* tetragonal Sr3Sc2O6 [I4/mmm, No. 139], -2.4% biaxial strain in the (001) plane: GGA-PBEsol (remark: doubtful: two programs disagree under PBEsol) strain energy Es 13.08 meV per atom
* ScAl2N3 [I-4m2], -1% uniaxial strain along [001]: GGA-PBEsol strain energy Es 0.465 meV per atom, σ (uniaxial, tension positive) -1.232 GPa
* tetragonal InAl2NAs2 [I-4m2, No. 119], +2% biaxial strain in the (001) plane: MS2 strain energy Es 6.108 meV per atom, mean biaxial stress (tension positive) 2.639 GPa
* orthorhombic ordered Ge0.25Si0.75 [Pmmn, No. 59], +1.5% biaxial strain in the (001) plane: GGA-PBEsol strain energy Es 4.482 meV per atom, mean biaxial stress (tension positive) 2.281 GPa
* brownmillerite-type Sr2In2O5, +0.8% uniaxial strain along [100]: PET-MAD-S 1.6 (machine-learned potential) strain energy Es 0.317 meV per atom, σ (uniaxial, tension positive) 0.819 GPa
* rhombohedral In4AlAs4Sb [R3m, No. 160], +1.5% shear strain between [1-100] and [11-20]: PET-MAD-S 1.6+D3(BJ) (machine-learned potential) strain energy Es 0.485 meV per atom, τ 0.387 GPa
* Mg2AlGa3O8 [R-3m], +3% shear strain between [11-20] and [1-100]: PET-MAD-S 1.6 (machine-learned potential) strain energy Es 2.802 meV per atom, τ 2.946 GPa
* orthorhombic Pb3CdTe4 [Pmmm, No. 47], +2% biaxial strain in the (001) plane: HISS+SOC strain energy Es 6.587 meV per atom, mean biaxial stress (tension positive) 1.593 GPa
* Sc4SbTe4 [C2/m], -1% uniaxial strain along [001]: PET-MAD-S 1.6 (machine-learned potential) strain energy Es 0.622 meV per atom, σ (uniaxial, tension positive) -0.693 GPa
* cubic lithia [Fm-3m, No. 225], +1.5% uniaxial strain along [001]: PBEsol+D3(BJ) strain energy Es 1.155 meV per atom, σ (uniaxial, tension positive) 3.128 GPa
* tetragonal LaCu2BiO2Se2 [P4mm, No. 99], +1.5% biaxial strain in the (100) plane: AM05 strain energy Es 3.283 meV per atom, mean biaxial stress (tension positive) 2.118 GPa
* trigonal AcCuTeO6 [P312, No. 149], +1.2% shear strain between [11-20] and [0001]: MACE-MPA-0 (machine-learned potential) strain energy Es 0.298 meV per atom, τ 0.562 GPa
* monoclinic K2HOCl [P2_1/m, No. 11], +2% uniaxial strain along [001]: MACE-MPA-0 (machine-learned potential) strain energy Es 0.326 meV per atom, σ (uniaxial, tension positive) 0.208 GPa
* AlSiCN [P3m1], +2.4% biaxial strain in the (0001) plane: r²SCAN strain energy Es 19.76 meV per atom, mean biaxial stress (tension positive) 12.15 GPa
* K4HClBr2 [P2/m], +2.25% biaxial strain in the (001) plane: GGA-PBEsol strain energy Es 2.264 meV per atom, mean biaxial stress (tension positive) 0.505 GPa
* rhombohedral KHBr2 [R-3m, No. 166], -3.6% uniaxial strain along [1-100], other dimensions held: PET-OMat-S (machine-learned potential) strain energy Es 1.696 meV per atom, σ (uniaxial, tension positive) -0.391 GPa